Computed values

WRhPt (I4mm) by DFT (r2SCAN) => perceptual lightness L* 85, redness (a*) 3, b* 2, colour coordinate C* (CIELAB) 3
TlSCN (Pbcm) by r²SCAN shifted to the HSE06 gap => lowest photon energy with direct absorption coefficient α_dir ≥ 1 μm⁻¹ 3.18 eV, calculated energy difference ΔE (absorption onset minus band gap) 0.50 eV, lowest photon energy with direct absorption coefficient α_dir ≥ 10 μm⁻¹ 3.84 eV, α_dir(589 nm) 0.00 per μm, maximum theoretical PV efficiency for a 0.5-micrometer-thick absorber (direct absorption only) 2.3 %
Ir2O7Sr2 (Imma, no. 74) by hybrid DFT (HSE06) => calculated band gap 0.0 eV
AgF6TlZn (P-31c, no. 163) by DFT (r2SCAN) => calculated band gap 0.8 eV
C13H18N6O (P-1) by r²SCAN+rVV10 => effective hole mass along a direction 7° from the a axis 5.0 m_0, hole effective mass at 15° from the c* axis 15 m_0
Ni2TaZr (Amm2, no. 38) by DFT (r2SCAN) => size of the Ta NMR quadrupolar coupling CQ 439 MHz, frequency of the uppermost Ta NQR line 85.5 MHz
Ca2Pd4BiSb3 (P-4m2) by DFT (r2SCAN) => average Bader charge of Ca 1.47 e, average Bader charge of Pd -0.69 e, average Bader charge of Bi 0.20 e, average Bader charge of Sb -0.13 e
Ag2GeIn2O6 (C2/m, no. 12) by DFT (r2SCAN) => calculated aV (lowest direct gap) -1.21 eV, bulk modulus under hydrostatic loading 74.8 GPa